Computed values

PBE run on CoNiCu2 (space group Imm2), +3% uniaxial strain along [001] finished: net magnetic moment = 0.48 μB per atom
r2SCAN run on InBiCr2O6 (space group R3) finished: net magnetic moment = 0.60 μB per atom
PBEsol run on Mn6In2CN (space group P4/mmm), -1% biaxial strain in the (001) plane finished: net magnetic moment = 0.76 μB per atom
PBE+U run on V2MnP2O10 (space group No. 43) finished: net magnetic moment = 0.47 μB per atom
LDA (VWN) run on VSe2 (space group No. 164) (remark: not the ground state) finished: net magnetic moment = 0.00 μB per atom
vdW-DF-cx run on CuPdCoFe (space group No. 47) finished: net magnetic moment = 1.22 μB per atom
MS2 run on MoReSe4 (space group No. 187) finished: net magnetic moment = 0.08 μB per atom
PW91+U run on MgMnSSe (space group Pmm2) (remark: not the ground state) finished: net magnetic moment = 1.25 μB per atom
r2SCAN run on Ru4Mn2MoZr (space group No. 166) finished: net magnetic moment = 1.04 μB per atom
PBE+U run on Tl2MnAlO4 (space group Imma) finished: net magnetic moment = 0.00 μB per atom
PBE+U run on Cr2Pb3O6 (space group No. 167) finished: net magnetic moment = 0.00 μB per atom
revPBE run on MnMoGe2 (space group P21) finished: net magnetic moment = 0.64 μB per atom
PBEsol run on CePtBi (space group F-43m) finished: net magnetic moment = 0.32 μB per atom
PBE run on Cr2AlCuS6 (space group No. 146) finished: net magnetic moment = 0.41 μB per atom
PBE+U run on V3C2F (space group P-4m2) finished: net magnetic moment = 1.00 μB per atom
PBEsol run on BaFe2Te3 (space group Cmcm) finished: net magnetic moment = 1.11 μB per atom
HSE06 run on NiO, isolated sheet finished: net magnetic moment = 0.00 μB per atom
PBE+U run on Fe2CrLi3O6 (space group No. 12) finished: net magnetic moment = 0.00 μB per atom
r2SCAN run on CrCu2LiO3 (space group No. 136) finished: net magnetic moment = 0.43 μB per atom
PBEsol run on Mn2CuAsSe4 (space group No. 8) finished: net magnetic moment = 0.00 μB per atom
TPSS run on CoPb2N2 (space group No. 139) (remark: not the ground state) finished: net magnetic moment = 0.48 μB per atom
PBEsol+U run on Cd4Mn2S3Se3 (space group P3m1) finished: net magnetic moment = 0.83 μB per atom
vdW-DF-cx run on CuFeRe2 (space group No. 25), -3.6% [001] uniaxial strain, lateral dimensions fixed finished: net magnetic moment = 0.32 μB per atom
PBE run on Sr2HfRuO6 (space group P4/mmm), -0.8% biaxial strain in the (100) plane (remark: doubtful) finished: net magnetic moment = 0.20 μB per atom